Q: What does hybrid DFT (HSE06) give for Sc2Al3AgSe8 (Imm2)?
A: The highest Gamma-point phonon wavenumber of the calculated cell is 359.4 1/cm and the mixing enthalpy with respect to F-43m Sc₅AgSe₈ and F-43m Al₅AgSe₈ is 13.09 meV per atom.

Q: What does mTASK give for Sb₂Se₂Te (R-3m) (under uniaxial strain of -3% in the [0001] direction)?
A: The computed bandgap energy is 0.51 eV.

Task: estimate the vdW-DF-cx result for Sc₄NbTe₄ (C2/m) (in the Sc₄SbTe₄ lattice).
Answer: average DOS within approximately ±0.2 eV of the Fermi level 0.569 states/eV per atom

Task: estimate the DFT (PBEsol) result for MgTi₂Pt₃ (P4/mmm).
Answer: volume per atom 15.1 Å3/atom

Task: estimate the r2SCAN+D3(BJ) result for Cd₂Si (Fm-3m).
Answer: volume per atom 21.5 Å3/atom

Q: What does DFT (r2SCAN) give for In2O3 (Pbcn) (+3% biaxial strain in the (001) plane)?
A: The total energy per atom referenced to zero strain is 20.04 meV per atom and the average in-plane stress (tensile positive) is 8.380 GPa.

Q: What does DFT (PBEsol) give for Mg₃CdAs₈ (C222)?
A: The longitudinal sound velocity v_l (polycrystalline) is 3.774 km s⁻¹, the transverse acoustic velocity v_T in polycrystalline form is 1.927 km s⁻¹ and the Debye temperature (elastic) is 223.0 K.

Q: What does DFT (PBEsol) give for LiYSTe (P3m1)?
A: The static dielectric constant ε_0 is 12.3.

Q: What does DFT-LDA give for La₃RuZn₂ (P4/mmm) ((001) biaxial strain, ε_∥ = -2.4%, ε_⊥ = 0)?
A: The average DOS within approximately ±0.2 eV of the Fermi level is 1.060 states/eV per atom.

Q: What does vdW-DF2 give for Au₂MnGeSe₄ (I-42m) (remark: doubtful)?
A: The E_f is -0.18 eV atom⁻¹.

Task: estimate the DFT (PBEsol) result for Li₂RaSnSe₄ (I-42m).
Answer: ⟨ε_∞⟩ 6.014, long-wavelength index of refraction (isotropic average) 2.452 and birefringence n_∥ − n_⊥ relative to the optic axis -0.028

Q: What does DFT (PBEsol) give for CsRbCd₂P₂ (P4mm)?
A: The elastic constant C13 is 12.91 GPa, the elastic constant C33 is 26.07 GPa, the elastic constant C44 is 11.26 GPa, the polycrystalline Poisson's ratio ν (Hill average) is 0.229, the longitudinal sound velocity v_l (polycrystalline) is 2.981 km s⁻¹ and the transverse acoustic velocity v_T in polycrystalline form is 1.768 km s⁻¹.

Q: What does DFT (PBEsol) give for HfPdAgCd (F-43m)?
A: The volume per atom is 17.5 Å3/atom.

Task: estimate the PET-OMat-S (machine-learned potential) result for ZnSc₂SSe₃ (P1).
Answer: volume per atom 27.9 Å3/atom

Q: What does DFT (PBEsol) give for Hf₂MoRu (P4/mmm)?
A: The elastic constant C13 is 124.5 GPa, the elastic constant C33 is 316.7 GPa, the elastic constant C44 is 80.93 GPa, the polarization-averaged intraband plasma energy is 6.550 eV, the ħω_p,ab is 6.711 eV and the unscreened plasma frequency along c is 6.214 eV.

Task: estimate the hybrid DFT (HSE06) result for Rb2AuCl (Cmcm) (-1.2% uniaxial strain along [010]).
Answer: lattice parameter a 4.796 Å, unit-cell edge length b 26.00 Å, lattice parameter c 4.845 Å, D_calc 4.434 g/cm3, mean NN distance 3.177 Å and min. Au–1NN distance 3.011 Å